{"compound": "trigonal MoPd2Ti3", "space_group": "P-3m1", "method": "GGA-PBEsol", "mean atomic volume [Å3/atom]": 15.1}
{"compound": "tetragonal Br4Cl2Cs2Os", "space_group": "I4/mmm", "method": "r²SCAN", "mean atomic volume [Å3/atom]": 33.9}
{"compound": "FeCo4Pt", "space_group": "F-43m", "method": "GGA-PBEsol", "mean atomic volume [Å3/atom]": 11.6}
{"compound": "rhombohedral Cd7S2SeTe4", "space_group": "R3m", "method": "SevenNet-l3i5 (machine-learned potential)", "mean atomic volume [Å3/atom]": 25.6}